| Crystal | Space group | Case | Method | Result |
|---|---|---|---|---|
| ZrNbTe4 | C2/m | neutral Nb vacancy, 36-atom cell | OFR2 | DOS within ~0.4 eV of EF 0.523 states/eV per atom |
| NiGe | #129 | (001)-oriented surface, t_film = 4.8 Å | DFT-HSE06 | computed band gap Eg 0.00 eV |